[LDA] (Be, Sn)-codoped AlN in the rocksalt structure (4.17% and 4.17% of cation sites, respectively), σ = 0, single SQS configuration, Al44Be2Sn2N48 (remark: the same calculation in r2SCAN+rVV10 missed its lab check): ΔE relative to wurtzite = 254.2 meV per formula unit
[rev-vdW-DF2] adsorbed CHCHCHCHCHCHO on Rh(100): nearest-neighbour C_ads–Rh_surf distance = 2.02 Å, nearest-neighbour O_ads–Rh_surf distance = 2.01 Å, largest C-C bond length inside the adsorbate = 1.47 Å, d_C–O of the adsorbed species = 1.33 Å
[DD-PBE0 on HSE06 geometries] HfZrO4 (Pc), Mg on Hf's site next to Ti on Hf's site, polar orthorhombic phase, Hf and Zr in alternate (001) planes, charge -1, spin 1/2, about C1 symmetry, nucleus: Mg with 6 O at 2.08 to 2.34 Å, part of the defect, 2.1 Å from the atom with the most spin (remark: this charge is never the stable one): ²⁵Mg nuclear quadrupole coupling constant = 4.62 MHz, Voronoi spin population of the atom = -0.004 electrons
[harmonic transition-state theory on RPBE//rev-vdW-DF2] HCO* → CO* + H* on Ir(100) (remark: the saddle is mainly another motion than the bond's breaking): log₁₀ of the forward rate constant k_f (s⁻¹) at 200 °C = 10.3, log₁₀ of the forward rate constant k_f (s⁻¹) at 300 °C = 11.0, log₁₀ of the forward rate constant k_f (s⁻¹) at 400 °C = 11.5, log10 of the backward rate constant in site⁻¹ s⁻¹ at 300 °C and unit coverages = -1.8
[ωB97M-V//ωB97X-D3(BJ)] the gas-phase reaction Ru(cyclo[CHCHCHCHN])(EtCp) + Si(OH)3(Si(OH)3) → Ru(Si(OH)3)(EtCp) + Si(OH)3(cyclo[NCHCHCHCH]), second reactant: a molecular model of an oxygen vacancy, which is an Si-Si bond; surface modeled: silica (remark: another of the model's groups binds in the highest saddle, which may lie too low): Eckart κ(T) for the highest transition state at T = 100 °C = 1, Eckart κ(T) for the highest transition state at T = 200 °C = 1, Eckart κ(T) for the highest transition state at T = 300 °C = 1, Eckart κ(T) for the highest transition state at T = 400 °C = 1
[r²SCAN] AlAs (F-43m), C on As's site at the Al core of the 90° Shockley partial, Burgers vector 1/6⟨112⟩, line along ⟨110⟩, glide plane (111), core structure: glide set, with the double-period reconstruction, one defect per 16.1 Å of line (remark: this method missed its lab check in Si; includes the potential of a charged line, which depends on the cell): defect–dislocation binding energy at midgap E_F, q = +1 at the core and q = -1 in the bulk, positive for attraction = 0.60 eV, defect–dislocation binding energy for q = -1, positive for attraction = 0.06 eV
[ωB97X-D3(BJ)] gas-phase addition W((CH3)3CN)2(N(CH3)2)2 + SiH2Cl2 → W(SiH2ClNC(CH3)3)((CH3)3CN)(N(CH3)2)2Cl: Si···Cl distance for the cleaved bond in the product = 3.75 Å, Mayer bond order between the formerly bonded Si and Cl atoms in the product = 0.00, W-Cl distance in the product (new bond) = 2.45 Å, Mayer's bond order for the new tungsten-chlorine bond in the reaction product = 0.86, Si-N distance in the product (new bond) = 1.71 Å, Mayer's bond order for the new silicon-nitrogen bond in the reaction product = 1.10
[ωB97M-V/SMD//B3LYP-D4] TS2 structure on the Si–O cleavage pathway of Si(OSiH3)(OH)2-OSiH3 (a molecular model of SiO2) reacting with H3PO4 in water, 4 further explicit waters, etchant at 1 mol/L, associative path; at this point: H transfer: Si-O Wiberg bond order (bond to the leaving group) = 0.46, q_IAO(central Si) = 1.86 e, IAO-derived partial atomic charge on the O being displaced = -0.91 e